First-principles data

Compound  Space group  Functional  Result
CsKPtP2  Cmcm  r2SCANh  calculated E_g^dir 1.88 eV; crystallographic density D_x 4.99 g/cm^3
KLiS  P213  HSE06  calculated E_g^dir 3.94 eV
K3NCl6  P3  HSE06  calculated E_g^dir 3.83 eV
CsHAs2O6  I-4  HSE06  calculated E_g^dir 5.53 eV